Computed values

compound	symmetry	system	theory	remark	substitution energy [eV]
magnesium orthosilicate	P-3m1	Pd-on-Mg substitution (site 1 of 2), 1-in-8 replacement	MACE-MPA-0 (machine-learned potential)	-	6.1
Ge2SnTe4	P-1	Sb-on-Ge substitution, 1-in-10 replacement	PET-OMat-S (machine-learned potential)	-	-0.2
TiZnIn2	P4/mmm	Li-on-Zn substitution, 1-in-8 replacement	DFT (r2SCAN)	-	-0.6
Sr3Ga2P4	C2/c	In-on-Ga substitution, 1-in-8 replacement	vdW-DF3-opt1	doubtful: it includes the strain energy of another functional's geometry	0.4
Cu3Sn	P63/mmc	Ge substituting for Sn, 1 in 6	DFT (r2SCAN)	-	0.1
CaInB2O6	R-3	Zn-on-In substitution, 1-in-4 replacement	DFT (PBEsol)	-	2.6
ordered ReS0.5Se1.5	P-1	P-on-Se substitution (site 2 of 3), 1-in-18 replacement	PET-OMat-S+D3(BJ) (machine-learned potential)	-	1.1
BaPd6Sb4	P-6m2	Ge-on-Sb substitution (9-fold site), 1-in-12 replacement	DFT (r2SCAN)	-	0.2
Cd2HgSe2Te	P3m1	Sb-on-Te substitution, 1-in-4 replacement	DFT (PBEsol)	-	0.9
Ba2TiOF6	Cc	Br-on-F substitution (site 2 of 6), 1-in-24 replacement	PET-MAD-S 1.6 (machine-learned potential)	-	3.7
cubic Laves phase TiCo2	-	Hf-on-Ti substitution, 1-in-8 replacement	SG4	-	-0.2
A15 Nb3Ir	-	Hf-on-Ir substitution, 1-in-8 replacement	DFT (PBEsol)	doubtful	2.2
MoPtNi2	Pnma	Al substituting for Pt, 1 in 8	DFT (r2SCAN)	-	0.1
Y2Pd6P3	P31m	Ta-on-Y substitution, 1-in-6 replacement	PET-OMAD-S (machine-learned potential)	-	3.4
rhombohedral nickel carbide	-	Cl-on-C substitution, 1-in-8 replacement	rVV10	doubtful: it includes the strain energy of another functional's geometry	2.2
Ti4VN4	I4/m	Nb-on-vanadium substitution, 1-in-4 replacement	DFT (PBEsol)	-	0.1
CuSiO3	Pmma	Li substituting for Cu, 1 in 8	DFT (r2SCAN)	not the ground state; doubtful: it includes the strain energy of another functional's geometry	-1.7
AuAg2Sn	P4/mmm	In-on-Sn substitution, 1-in-8 replacement	DFT (r2SCAN)	-	-0.4
ordered AgInS0.5Se1.5	C2	Sb-on-S substitution, 1-in-4 replacement	DFT (r2SCAN)	-	1.9
MgAl2O4	Cmcm	Te substituting for Al, 1 in 12	DFT (PBEsol)	-	9.4
AuAg2	Fddd	Cd-on-Ag substitution (next to 8 Ag and 4 Au), 1-in-16 replacement	DFT (PBEsol)	-	-0.4
TiCoPdGa	F-43m	Hg substituting for Ga, 1 in 8	DFT (r2SCAN)	doubtful: it includes the strain energy of another functional's geometry	1.4
IrSn	P-3m1	W-on-Sn substitution, 1-in-18 replacement	DFT (PBEsol)	-	1.1
V2Ru3Ir3	P-6m2	Cu-on-Ir substitution, 1-in-9 replacement	PET-OMAD-S (machine-learned potential)	-	1.2